Computed values

Compound & Space group & System & Functional & Computed direct gap E$_{g}$,dir [eV] \\
\hline
Rb4PCl & P-6m2 & - & RPBE & 0.634 \\
B2NAs & Amm2 & - & LDA & 0.683 \\
TaInCa$_{2}$O$_{6}$ & P4/mmm & - & HSE06@PBE & 4.634 \\
2H delafossite InCuO$_{2}$ & - & biaxially strained by +2.4% in the (0001) plane & HSE06 & 2.324 \\